Simulation summary

compound, space group, case, functional, remark, result
TaW2MoSe8, Cm, "neutral tungsten vacancy (site 1 of 2), 24-atom cell, from the pure elements", r2SCAN+D3(BJ)-ATM, -, E_f 4.72 eV
Fr2MoOCl5, I4mm, -, DFT (r2SCAN), -, largest local magnetic moment (spin contribution) 0.480 μB
Cu2HgSnSe3Te, Cm, "neutral mercury on the tin site, 32-atom cell, from the pure elements", DFT (r2SCAN), -, E_f 0.93 eV
Ir4Co5, I4/mmm, -, PBEsol+DMFT, -, largest screened d-shell local moment in the paramagnetic phase 0.495 μB; max. instantaneous d moment 1.549 μB; quasiparticle mass renormalization 1.583
ordered Ta0.4Nb0.6Ru, P2/m, -, DFT (PBEsol), -, DOS near EF (about ±0.4 eV) 0.615 states/eV per atom
Mg4Zn4TeSSe6, Cm, -, hybrid DFT (HSE06), doubtful: it includes the strain energy of another functional's geometry, alloy formation enthalpy from the R3m parent compounds Mg2Zn2SSe3 and Mg2Zn2TeSe3 -0.411 meV per atom
K2HOBr(100) surface, P2_1/m, 19.0 Å film, DFT (PBEsol), -, valence band maximum below the vacuum level 4.47 eV
Ag7HgAl4, C2/m, far pair, DFT (r2SCAN), -, DOS near EF (about ±0.4 eV) 0.242 states/eV per atom
Hf3N, R-3c, -, PET-OMAD-S (machine-learned potential), -, stiffness matrix element C44 84.98 GPa; Poisson's ratio (Voigt–Reuss–Hill average) 0.276; longitudinal sound velocity vl (polycrystalline) 4.227 km/s; polycrystalline transverse sound velocity 2.351 km/s; Debye temperature from elastic constants 304.0 K
Nb3Br8, -, "neutral bromine vacancy (site 2 of 4) in a sheet, 33-atom cell", hybrid DFT (HSE06), -, DOS near EF (about ±0.4 eV) 0.266 states/eV per atom
Sc3Ni7P4, C2/m, "copper at the nickel position (site 2 of 4), 1 in 14", DFT (LDA), -, DOS near EF (about ±0.4 eV) 0.579 states/eV per atom
LaAg2Zn2, -, "thin film exposing the (100) face, about 8 Å thick (on the ordered crystal's own axes), with Cu for the outermost Ag", SOGGA, -, WF 3.45 eV
ordered Ta0.625Nb0.375C, R-3m, "nitrogen at the carbon position (site 1 of 4), 12.5% N", DFT (PBEsol), -, DOS near EF (about ±0.4 eV) 0.337 states/eV per atom
SrPdNiSb2, P4/nmm, "neutral nickel on the palladium site, 30-atom cell, from the pure elements", DFT (PBEsol), -, E_f 0.46 eV
Li2MgIr, P-43m, "cadmium at the magnesium position (next to 4 Ir, 4 Li and 6 Mg), 1 in 8", r2SCAN-L, -, DOS near EF (about ±0.4 eV) 0.333 states/eV per atom
SnGe2(001) surface, C2/m, "8.2 Å film, hydrogen-capped", WC, -, electron affinity (EA) 3.70 eV